| compound | space group | case | method | remark | result |
|---|---|---|---|---|---|
| La2YScO6 | R3, no. 146 | - | AM05 | - | ΔH_mix relative to Y3ScO6 (R3) and La3ScO6 (R3) -49.93 meV atom⁻¹ |
| HfTi2N3 (110) surface | I4/mmm, no. 139 | slab thickness = 8.7 Å | DFT-PBEsol | - | surface formation energy 1.59 J/m2 |
| HfZrTiN3 | P3m1 | B substituting for N (next to 3 Hf and 3 Zr), 1 in 12 | DFT-PBE | - | DOS within ~0.4 eV of EF 0.350 states/eV per atom |
| ordered Sn0.5Ge0.25Si0.25 (11-20) surface | R3m, no. 160 | 6.4-Å-thick slab passivated with hydrogen | r2SCAN+D3(BJ) | - | calculated band gap 1.45 eV |
| ordered Cd0.5Mg0.375Zn0.125Te | I-4m2, no. 119 | - | RPBE | - | ΔHf -0.62 eV/atom |
| MgSn5O6 | Pm, no. 6 | 2D sheet, layer number N = 1 | revTPSS | doubtful: it includes the strain energy of another functional's geometry | ΔHf -1.49 eV/atom |
| Zr2Ni (101) surface | I4/mcm, no. 140 | slab thickness = 4.0 Å | DFT-PBE | doubtful: it includes the strain energy of another functional's geometry | surface formation energy 1.71 J/m2 |
| NiBi2 (001) surface | C2/m, no. 12 | slab thickness = 16.4 Å | DFT (LDA) | - | E_vac − EF 4.17 eV |